## lattice diffusion of Sn in Cu
r2SCAN results
remark: this method missed its lab check
energy of the substitutional Sn above the most stable state of Sn there: 0.00 eV
energy of the pair of substitutional Sn and a vacancy on Cu sites above the most stable state of Sn there: 0.82 eV